According to an independent-particle absorption spectrum (r2SCAN, shifted to HSE06's gap), LaMgN4NbZn [Cc, monoclinic] has a computed height of the onset of absorption above the band gap of 0.77 eV, a birefringence at 589 nm of 0.078 and a refractive index at 589 nm of 2.66. According to an independent-particle absorption spectrum (r2SCAN+rVV10, shifted to HSE06's gap), La2S5Sn [Pbam, orthorhombic] has a computed height of the onset of absorption above the band gap of 0.18 eV, a birefringence at 589 nm of 0.106 and a refractive index at 589 nm of 3.04. At the an independent-particle absorption spectrum (r2SCAN, shifted to HSE06's gap) level, CuHgITe [Pmma, orthorhombic] shows a computed height of the onset of absorption above the band gap of 0.15 eV, a birefringence at 589 nm of 0.720 and a refractive index at 589 nm of 3.23. At the an independent-particle absorption spectrum (r2SCAN+rVV10, shifted to HSE06's gap) level, Cs6Cd6Te11 [P1] (gap: HSE06, wavelength: 589, thickness: 500) shows a computed height of the onset of absorption above the band gap of 0.28 eV and a birefringence at 589 nm of 0.264. According to an independent-particle absorption spectrum (r2SCAN, shifted to HSE06's gap), F10Si3 [P1, triclinic] has a computed height of the onset of absorption above the band gap of 0.00 eV, a birefringence at 589 nm of 0.233 and a refractive index at 589 nm of 1.37. According to an independent-particle absorption spectrum (r2SCAN+D4, shifted to HSE06's gap), Ge19S22 [Amm2, orthorhombic] has a computed height of the onset of absorption above the band gap of 0.11 eV, a birefringence at 589 nm of 0.104 and a refractive index at 589 nm of 2.58. According to an independent-particle absorption spectrum (r2SCAN+U, shifted to HSE06's gap), MnNb2O6 [P42/mnm, tetragonal] (gap: HSE06, wavelength: 193, thickness: 500) has a computed height of the onset of absorption above the band gap of 0.22 eV, a refractive index at 193 nm of 2.05 and a birefringence at 193 nm of 0.261. At the an independent-particle absorption spectrum (r2SCAN, shifted to HSE06's gap) level, Ca9Hg11O20 [P-1, triclinic] (gap: HSE06, wavelength: 589, thickness: 500) shows a computed height of the onset of absorption above the band gap of 0.74 eV, a refractive index at 589 nm of 1.85 and a birefringence at 589 nm of 0.150. According to an independent-particle absorption spectrum (r2SCAN+U, shifted to HSE06's gap), Fe2O4Sr [Pnma, orthorhombic] (gap: HSE06, wavelength: 193, thickness: 500) has a computed height of the onset of absorption above the band gap of 0.33 eV, a refractive index at 193 nm of 1.77 and a birefringence at 193 nm of 0.286. At the an independent-particle absorption spectrum (r2SCAN, shifted to HSE06's gap) level, BLi6O8P3 [Imm2, orthorhombic] shows a computed height of the onset of absorption above the band gap of 0.00 eV, a birefringence at 589 nm of 0.306 and a refractive index at 589 nm of 1.85. At the an independent-particle absorption spectrum (r2SCAN+rVV10, shifted to HSE06's gap) level, S6Se7Si3Te3W5 [Pm, monoclinic] (gap: HSE06, wavelength: 589, thickness: 500) shows a computed height of the onset of absorption above the band gap of 0.01 eV, a refractive index at 589 nm of 3.34 and a birefringence at 589 nm of 1.022. According to an independent-particle absorption spectrum (r2SCAN, shifted to HSE06's gap), AsNaO7P2 [P1, triclinic] (gap: HSE06, wavelength: 589, thickness: 500) has a computed height of the onset of absorption above the band gap of 0.10 eV, a refractive index at 589 nm of 1.74 and a birefringence at 589 nm of 0.043. According to an independent-particle absorption spectrum (r2SCAN, shifted to HSE06's gap), K2Ba5Sb3As [Cmcm] has a computed height of the onset of absorption above the band gap of 0.18 eV. At the an independent-particle absorption spectrum (r2SCAN, shifted to HSE06's gap) level, Ga2Se5 [I4/m, tetragonal] shows a computed height of the onset of absorption above the band gap of 0.12 eV, a birefringence at 589 nm of 1.333 and a refractive index at 589 nm of 3.95. At the an independent-particle absorption spectrum (r2SCAN, shifted to HSE06's gap) level, Br4F10H4Si3Y4 [P-1, triclinic] shows a computed height of the onset of absorption above the band gap of 0.13 eV, a birefringence at 589 nm of 0.355 and a refractive index at 589 nm of 1.87. According to an independent-particle absorption spectrum (r2SCAN, shifted to HSE06's gap), O2Ti [Pbcn, orthorhombic] has a computed height of the onset of absorption above the band gap of 0.30 eV, a birefringence at 589 nm of 0.103 and a refractive index at 589 nm of 2.55. In experiments on O2Ti (phase not stated), the size of the birefringence is 0.287 (single crystal) and the refractive index is 2.9 (at 488 nm, 298 K). According to an independent-particle absorption spectrum (r2SCAN, shifted to HSE06's gap), DyLaO5S2Ti2 [I4mm, tetragonal] (gap: HSE06, wavelength: 589, thickness: 500) (remark: 4f levels left out) has a computed height of the onset of absorption above the band gap of 0.91 eV, a refractive index at 589 nm of 2.52 and a birefringence at 589 nm of 0.029. According to an independent-particle absorption spectrum (r2SCAN, shifted to HSE06's gap), Cu4HfMg2O8Ti [C2, monoclinic] (gap: HSE06, wavelength: 589, thickness: 500) has a computed height of the onset of absorption above the band gap of 0.08 eV, a refractive index at 589 nm of 2.41 and a birefringence at 589 nm of 0.149. According to r2SCAN+U, O7Ti4 [P1, triclinic] (gap: own, wavelength: 589, thickness: 30) has a computed height of the onset of absorption above the band gap of 0.06 eV, a computed Kane energy of the transition across the least direct gap of 0.03 eV, a refractive index at 589 nm of 1.99 and a birefringence at 589 nm of 0.523. According to an independent-particle absorption spectrum (r2SCAN, shifted to HSE06's gap), Li6Zn2In4Ga8Se12S5 [P3m1] has a computed height of the onset of absorption above the band gap of 0.30 eV, a birefringence at 589 nm of 0.017 and a refractive index at 589 nm of 2.77. At the an independent-particle absorption spectrum (r2SCAN, shifted to HSE06's gap) level, O4Pb3Zn [P213, cubic] shows a computed height of the onset of absorption above the band gap of 0.00 eV, a birefringence at 589 nm of 0.000 and a refractive index at 589 nm of 2.27. According to an independent-particle absorption spectrum (r2SCAN+rVV10, shifted to G0W0's gap), Hf4Pt5S20Sn [C2/m, monoclinic] (gap: G0W0, wavelength: 1310, thickness: 500) has a computed height of the onset of absorption above the band gap of 0.27 eV, a refractive index at 1310 nm of 3.06 and a birefringence at 1310 nm of 0.531. At the an independent-particle absorption spectrum (r2SCAN, shifted to HSE06's gap) level, NaO4Re [I41/a, tetragonal] (gap: HSE06, wavelength: 470, thickness: 500) shows a computed height of the onset of absorption above the band gap of 0.27 eV, a refractive index at 470 nm of 2.00 and a birefringence at 470 nm of 0.006. According to an independent-particle absorption spectrum (r2SCAN, shifted to HSE06's gap), ScPSe4 [C2/m] has a computed height of the onset of absorption above the band gap of 0.54 eV. At the an independent-particle absorption spectrum (r2SCAN+D4, shifted to HSE06's gap) level, Ge8SeTe7 [R3m, rhombohedral] shows a computed height of the onset of absorption above the band gap of 0.34 eV, a birefringence at 589 nm of 0.088 and a refractive index at 589 nm of 5.62. According to an independent-particle absorption spectrum (r2SCAN, shifted to HSE06's gap), Cl2P4SeSi [P21/c, monoclinic] has a computed height of the onset of absorption above the band gap of 0.00 eV, a birefringence at 589 nm of 0.434 and a refractive index at 589 nm of 2.34. At the an independent-particle absorption spectrum (r2SCAN+U, shifted to HSE06's gap) level, GeNi3O6 [R3, rhombohedral] (gap: HSE06, wavelength: 589, thickness: 500) shows a computed height of the onset of absorption above the band gap of 0.07 eV, a refractive index at 589 nm of 3.43 and a birefringence at 589 nm of 0.262. According to an independent-particle absorption spectrum (r2SCAN, shifted to HSE06's gap), NaScTi2O6 [R-3] (gap: HSE06, wavelength: 589, thickness: 500) has a computed height of the onset of absorption above the band gap of 0.01 eV, a refractive index at 589 nm of 1.98 and a birefringence at 589 nm of 0.332. At the an independent-particle absorption spectrum (r2SCAN, shifted to HSE06's gap) level, La2O5S2Ti2 [I4/mmm, tetragonal] (gap: HSE06, wavelength: 589, thickness: 500) shows a computed height of the onset of absorption above the band gap of 0.72 eV, a refractive index at 589 nm of 2.53 and a birefringence at 589 nm of 0.000. At the an independent-particle absorption spectrum (r2SCAN+rVV10, shifted to HSE06's gap) level, Cl8S3SeSn2Zn4 [Pm, monoclinic] shows a computed height of the onset of absorption above the band gap of 0.62 eV, a birefringence at 589 nm of 0.140 and a refractive index at 589 nm of 2.20. According to an independent-particle absorption spectrum (r2SCAN+D4, shifted to HSE06's gap), GaGeSe [P-3m1, trigonal] has a computed height of the onset of absorption above the band gap of 0.18 eV, a birefringence at 589 nm of 0.077 and a refractive index at 589 nm of 3.28. According to an independent-particle absorption spectrum (r2SCAN, shifted to HSE06's gap), O14Si4SrTa2 [Cm, monoclinic] (gap: HSE06, wavelength: 589, thickness: 500) has a computed height of the onset of absorption above the band gap of 0.10 eV, a refractive index at 589 nm of 1.74 and a birefringence at 589 nm of 0.096.